DFT results

Formula  Case  Method  Remark  Initial-state In 1s binding-energy shift (relative to its element's mean in the defect-free film) [eV]  Initial-state In 1s binding-energy shift (relative to the same atom without the defect) [eV]
amorphous multicomponent oxide with In, Ga and Zn cations in a mole ratio of 3:2:1  In atom (bonded to 6 O; 3.74 Å from the defect) at an O vacancy with one H 6.8 Å away (charge +1; as H on metal; the missing O was bonded to 2 In, 1 Ga and 1 Zn; the metals nearest to the vacant site are Zn at 1.9 Å, In at 1.9 Å, Ga at 2.3 Å, In at 2.5 Å and In at 3.4 Å)  DFT-r2SCAN  not checked against measurements; a learned potential made the glass; includes a lasting rearrangement of the glass; without the cell's charged background, about 0.2 eV higher per unit of positive charge; with the core hole its sign may differ  0.05  0.03